DFT results

Y2Se2Te [P-3m1] / MACE-MPA-0 (machine-learned potential) (remark: without LO-TO splitting) / highest phonon wavenumber at q = 0 (without LO–TO splitting) 183 cm-1
SrAl2S4 (strontium thioaluminate) [I422] / LMBJ / electron effective mass 0.56 m_e